Calculated properties

Formula & Symmetry & Case & Functional & Remark & CBM depth below vacuum [eV] \\
\hline
RbInP & C2/m & (010) surface, 8.3 Å film & optB88-vdW & - & 2.28 \\
Mg2 Si1 (311) & Fm-3m, #225 & 22.9 Å film & rSCAN & - & 3.71 \\
Mg1 Se2 Zn1 (100) & Pna2$_1$, #33 & 10.6 Å film & DFT-HSE06 & - & 3.39 \\
Ba1 Mn1 P2 S8 (11-20) & P-3, #147 & 8.7 Å film & r2SCAN+rVV10 & doubtful: the cell isn't fully relaxed & 5.88 \\
Fr1 Te2 V1 (001) & C2/c, #15 & 8.5 Å film & DFT-r2SCAN & - & 4.03 \\
Cd1 Mg5 S6 (010) & C2/m, #12 & 11.1 Å film & HSE12 & - & 2.98 \\
Mo2 S7 Se3 W3 & Cm, #8 & 2D form, 2 layers & DFT-r2SCAN & doubtful & 3.81 \\
Pb5SSe2Te2 & I4mm & (110) surface, 8.8 Å film & GAM & - & 3.58 \\
CdZn4S2Se3 & R3m & (11-20) surface, 4.0 Å film & DFT-PBEsol & - & 3.50 \\
ScAl5N6 & P31m & (10-10) surface, 9.6 Å film & r2SCAN+D3(BJ) & - & 2.65 \\
Mo3 Se10 W2 & - & 2D form & DFT-PBEsol & - & 3.68 \\
Mo1 S6 W1 Zr1 & Cm, #8 & 2D form, 2 layers & DFT (LDA) & - & 6.10 \\
C4 Si1 Ti2 W1 (11-20) & P3m1, #156 & 4.8 Å film & DFT-HSE06 & doubtful: this k-mesh is coarse for a metal & 3.58 \\
Ba1 F6 Ti1 (11-20) & R-3m, #166 & 14.8 Å film & DFT-HSE06 & - & 3.87 \\
Be1 P2 (100) & P2$_1$/c, #14 & 7.9 Å film & DFT-PBEsol & - & 4.15 \\
Cd3S2Te & P63mc & (10-10) surface, 7.4 Å film & DFT-PBEsol & - & 4.26 \\